DFT results

With isotropic Eliashberg theory in r²SCAN, we obtain for Sc3O2S2 (C2/m) an isotropic Eliashberg Tc (r2SCAN, SOC-corrected where applicable) of 3.8 K.
Calculations on Cu₅AgBe₄ (P4/m, tetragonal) (spin-orbit: if heavy) with isotropic Eliashberg theory in r²SCAN yield an isotropic Eliashberg Tc (r2SCAN, SOC-corrected where applicable) of 0.2 K.
Calculations on Pd4Be7Si (P-3m1) (spin-orbit: if heavy) with isotropic Eliashberg theory in r²SCAN yield an isotropic Eliashberg Tc (r2SCAN, SOC-corrected where applicable) of 1.1 K.
Calculations on CaYOsIr₃ (R3m, rhombohedral) (spin-orbit: if heavy) with Eliashberg theory (on r²SCAN's linear response, with PBEsol's spin-orbit correction) yield an isotropic Eliashberg Tc (r2SCAN, SOC-corrected where applicable) of 6.8 K, a superconducting transition temperature from anisotropic Eliashberg theory in r2SCAN, including any correction for spin-orbit coupling of 7.4 K, a dimensionless e-ph coupling constant of 0.96, a logarithmic average phonon frequency ω_log of 10.7 meV, a linear specific heat coefficient γel (r2SCAN, incl. any SOC correction) of 20.82 mJ/(mol K²) and an intrinsic London penetration depth from r²SCAN, with any correction for spin-orbit coupling of 93 nm.
With isotropic Eliashberg theory in r²SCAN, we obtain for MgNbCoB₆ (Pmma, orthorhombic) (spin-orbit: if heavy) an isotropic Eliashberg Tc (r2SCAN, SOC-corrected where applicable) of 0.3 K.
With isotropic Eliashberg theory in r²SCAN, we obtain for LiTiAlB₆ (P6mm, hexagonal) (spin-orbit: if heavy) an isotropic Eliashberg Tc (r2SCAN, SOC-corrected where applicable) of 2.4 K.